{"formula": "CsHf₄O₇N", "sg": "#8", "xc": "r2SCAN", "volume [Å3/atom]": 15}
{"formula": "Ti2Ga2Al5", "sg": "I4/mmm", "xc": "r2SCAN", "volume [Å3/atom]": 16}